Calculations on spinel Lu2MnS4 with DFT (r2SCAN) yield a magnetic moment of 0.00 μB per atom. With DFT (r2SCAN), we obtain for B2 WMo in Pm-3m a formation energy of -0.01 eV per atom. Calculations on the (102) melilite-type Sr2MgGe2O7 surface with DFT (r2SCAN) yield a surface energy of 1.07 J/m². Calculations on rhombohedral KNbO3 with hybrid DFT (HSE06) yield a calculated least direct gap of 4.62 eV and a calculated band gap with spin-orbit coupling of 3.64 eV.